DFT results

We ran r2SCAN on Ru solute at the Σ5(210)[001] STGB in fcc Rh (one impurity atom per 0.81 nm²) (remark: not checked against measurements; the host has moments that may be an artifact) and found that its free-surface segregation energy from a substitutional site in bulk Rh (negative if bound) (solute at its most stable site on either fracture surface) is -0.04 eV.
When a (001)-oriented ferroelectric KNbO3 film (P4mm) sandwiched between short-circuited iridium-terminated IrAl(001) electrodes (17 cation-containing layers, NbO2 facing the electrodes, IrAl of CsCl type strained into registry with the film, atomically abrupt, monodomain) is calculated with r²SCAN+rVV10 (remark: not checked against measurements; the electrode is strained by up to 6.1%), the out-of-plane strain in the film's middle (relative to the bulk at the same in-plane lattice) is -0.6 %.
When a surface Hf atom (bonded to 6 O, and to N of the adsorbate; 3.0 Å below the adsorbate-free surface's top heavy atom) beside reacted Zr(NMe2)4 (turned into C8H25N4Zr (with H from the slab, on Hf and O)) on amorphous HfO2 with 6.7 OH groups/nm² (surface coverage 0.84 nm⁻²) is calculated with r²SCAN ΔSCF on r²SCAN+rVV10 geometries (remark: its lab check passed, but had no case like this; one small patch, and a learned potential made the glass; its calibration, in a metal, may not carry over; other products may be lower; less sure for a transition metal in a compound), the core-level Hf 4f7/2 binding energy (from the vacuum level of the adsorbate-free surface, calibrated to one measured line) is 20.89 eV.
When Pca2₁ HfO2 with 6.25% Ce on the cation sites (+2% biaxial strain relative to the polar phase's (111) plane, lowest-energy orientation for this phase, one Hf30Ce2O64 SQS cell) is calculated with r²SCAN+rVV10, the mean Bader charge of Ce is 2.42 e, the mean Bader charge of Hf is 2.73 e and the mean Bader charge of O is -1.36 e.
When Si-site B (B_Si) in 4H-SiC (polytype 4H, site Si_h, q = -1, N_def = 1E20 cm^-3, carrier scattering excluded, direction-averaged) is calculated with r²SCAN + T-matrix and Boltzmann transport (remark: this method missed its lab check on dopants that give free carriers; the defect's scattering is probably a little low), the lattice thermal conductivity at 300 K (with only the defect's force-constant change) is 377 W/(m K).
We ran rev-vdW-DF2 on the band of the Si-Sn stretch of SnH3 bonded to Si (mixed with the motion of the slab's own bonds; one mode per cell) at the reacting site after the step SnH4(g) → SnH3* + H* (at the two atoms of one dimer (bare Si and bare Si)) on clean Si(001)-2×1 (2.4 nm² cell) (remark: the product may have lower forms) and found that its mean length of the stretching bonds is 2.587 Å.
We ran r²SCAN + Boltzmann transport with a constant mean free path on D024 ZrPt3 (DFT-r2SCAN optimised crystal structure) (remark: not checked against measurements) and found that its transverse orbital magnetoresistance Δρ/ρ (averaged over three axes, with field times mean free path at 100 T nm) is 1.5 %, its transverse orbital magnetoresistance Δρ/ρ (averaged over three axes, with field times mean free path at 1000 T nm) is 62 %, its longitudinal orbital magnetoresistance Δρ/ρ (averaged over three axes, with field times mean free path at 100 T nm) is 0.32 % and its longitudinal orbital magnetoresistance Δρ/ρ (averaged over three axes, with field times mean free path at 1000 T nm) is 5.9 %.
When rutile TiO2 ((111) film at -2% biaxial strain, space group C2/m, the ideal rutile cell's axes a ≤ b) is calculated with LDA (remark: the same calculation in r2SCAN+rVV10 missed its lab check; functionals disagree on whether it's polar; r2SCAN+rVV10 missed a lab check of how strain shifts anatase's soft mode; undoped rutile TiO2 comes out much too soft), the soft-mode frequency along a is 72 cm-1, the soft-mode frequency along b is 72 cm-1, the soft-mode frequency along c is 72 cm-1, the soft-mode share of the ionic permittivity along a is 0.47, the soft-mode share of the ionic permittivity along b is 0.47 and the soft-mode share of the ionic permittivity along c is 0.47.